Within r²SCAN+rVV10 on rev-vdW-DF2 geometries, an ordered monolayer of the amine C4H11N (R-NH2 → RNH2*, R = butyl) on bare Co(0001) (remark: not checked against measurements; a small difference, which magnifies errors) is found to have a ΔE_rxn per additional molecule for a coverage change from 3.81 to 4.76 nm⁻² (exothermic if negative) of -0.6 eV and a ΔE_rxn per additional molecule for a coverage change from 4.76 to 5.44 nm⁻² (exothermic if negative) of -0.6 eV.
Within RPBE//r²SCAN+rVV10, an inhibitor layer of hexafluoroacetylacetone (enol) (bound by Hhfac → C5HO2F6* + ½ H2) on bare Mo(110) (1.54 nm² cell) (remark: r2SCAN+rVV10 missed its lab check on layers' densities and losses) is found to have a stepwise reaction energy per added molecule for a coverage increase from 0 to 0.7 molecules/nm² of -1.78 eV, a stepwise reaction energy per added molecule for a coverage increase from 0.7 to 1.3 molecules/nm² of -1.64 eV, a stepwise reaction energy per added molecule for a coverage increase from 1.3 to 2 molecules/nm² of -0.98 eV, a stepwise reaction energy per added molecule for a coverage increase from 2 to 2.6 molecules/nm² of 0.37 eV and a stepwise reaction energy per added molecule for a coverage increase from 2.6 to 3.3 molecules/nm² of 5.36 eV.